{"compound": "TaPt", "space_group": "Pmma", "method": "PET-OMat-S (machine-learned potential)", "bulk modulus [GPa]": 233}
{"compound": "rhombohedral Bi2Se2Te", "space_group": "R3m", "method": "PET-OMAD-S+D3(BJ) (machine-learned potential)", "bulk modulus [GPa]": 46}
{"compound": "CaPt4Ag", "space_group": "F-43m", "method": "DFT-PBEsol", "bulk modulus [GPa]": 173}
{"compound": "C50H48N6Se2", "space_group": "P-1", "method": "rVV10", "bulk modulus [GPa]": 10}
{"compound": "tetragonal Ag6CdGa", "space_group": "P4/mmm", "method": "DFT-PBEsol", "bulk modulus [GPa]": 110}
{"compound": "orthorhombic Cs2CdTe2", "space_group": "Ibam", "method": "SevenNet-0+D3(BJ) (machine-learned potential)", "bulk modulus [GPa]": 13}
{"compound": "rhombohedral Ir4Mn", "space_group": "R-3m", "method": "MACE-MPA-0 (machine-learned potential)", "remark": "not the ground state", "bulk modulus [GPa]": 303}
{"compound": "RuNi3Al4", "space_group": "P4/mmm", "method": "hybrid DFT (HSE06)", "bulk modulus [GPa]": 185}
{"compound": "tetragonal BaLa4Y4", "space_group": "I4/mmm", "method": "DFT-PBEsol", "bulk modulus [GPa]": 30}
{"compound": "rhombohedral V3Ta4", "space_group": "R-3", "method": "PET-OMAD-S (machine-learned potential)", "bulk modulus [GPa]": 170}
{"compound": "tetragonal CsIF", "space_group": "I4/mmm", "method": "DFT (r2SCAN)", "bulk modulus [GPa]": 19}
{"compound": "orthorhombic CaTl2Bi2", "space_group": "Cmcm", "method": "DFT-PBEsol", "bulk modulus [GPa]": 36}
{"compound": "tetragonal Mn2Co2Pd2GaAl", "space_group": "P-4m2", "method": "DFT-PBEsol", "bulk modulus [GPa]": 182}
{"compound": "monoclinic In3B2N5", "space_group": "C2/m", "method": "PET-OMAD-S (machine-learned potential)", "bulk modulus [GPa]": 136}
{"compound": "hexagonal Y2TeS", "space_group": "P63/mmc", "method": "DFT-PBEsol", "bulk modulus [GPa]": 84}
{"compound": "rhombohedral Rb4HgP2", "space_group": "R-3m", "method": "PET-OMAD-S (machine-learned potential)", "bulk modulus [GPa]": 16}
{"compound": "Li2RaSiSe4", "space_group": "I-42m", "method": "DFT-PBEsol", "bulk modulus [GPa]": 37}
{"compound": "orthorhombic GaAl6P2As5", "space_group": "Imm2", "method": "PET-OMAD-S (machine-learned potential)", "bulk modulus [GPa]": 71}
{"compound": "LuZrInAl", "space_group": "P4mm", "method": "PET-OMAD-S (machine-learned potential)", "bulk modulus [GPa]": 82}
{"compound": "tetragonal CuCo2Al3", "space_group": "I4/mmm", "method": "hybrid DFT (HSE06)", "bulk modulus [GPa]": 174}
{"compound": "tetragonal HfPd8", "space_group": "I4/mmm", "method": "MACE-MPA-0 (machine-learned potential)", "bulk modulus [GPa]": 157}
{"compound": "trigonal Mg2BeCd3Se6", "space_group": "P3m1", "method": "PET-OMat-S (machine-learned potential)", "bulk modulus [GPa]": 47}
{"compound": "trigonal TiWS3Se", "space_group": "P3m1", "system": "in the NbWS3Se lattice", "method": "r2SCAN+D3(BJ)", "bulk modulus [GPa]": 50}
{"compound": "rhombohedral MgCd4S3Se2", "space_group": "R3m", "method": "DFT-PBEsol", "bulk modulus [GPa]": 56}
{"compound": "trigonal Ta5Mo", "space_group": "P-3m1", "method": "MACE-MPA-0 (machine-learned potential)", "bulk modulus [GPa]": 219}
{"compound": "trigonal Sr2CdZnO2S2", "space_group": "P3m1", "method": "DFT-PBEsol", "bulk modulus [GPa]": 67}
{"compound": "trigonal CaScAu2Ge2", "space_group": "P-3m1", "method": "MACE-MPA-0 (machine-learned potential)", "bulk modulus [GPa]": 71}
{"compound": "Hg2Be3Se3Te2", "space_group": "Cm", "method": "MACE-MPA-0 (machine-learned potential)", "bulk modulus [GPa]": 57}
{"compound": "tetragonal Cu2AlBSe4", "space_group": "I-4", "method": "PET-OMAD-S+D3(BJ) (machine-learned potential)", "bulk modulus [GPa]": 89}
{"compound": "tetragonal Sc2TeS", "space_group": "P4/mmm", "system": "in the Sc2TeSe lattice", "method": "DFT (r2SCAN)", "bulk modulus [GPa]": 64}
{"compound": "Rb2SCl4", "space_group": "I4/mmm", "method": "MACE-MPA-0+D3(BJ) (machine-learned potential)", "bulk modulus [GPa]": 15}
{"compound": "trigonal Cd3SeTe2", "space_group": "P-3m1", "method": "DFT (r2SCAN)", "bulk modulus [GPa]": 58}